DFT results

At the MEAM (force field) level, Ti3Pd5 in P4/mmm (under biaxial strain of +3% in the (001) plane) shows an E_strain of 13.50 meV/atom and a half-trace of the in-plane stress tensor (compression negative) of 4.817 GPa.
According to WC, ordered GaP0.5As0.5 in P3m1 (under biaxial strain of +1% in the (0001) plane) has an E_strain of 2.343 meV/atom and a half-trace of the in-plane stress tensor (compression negative) of 1.746 GPa.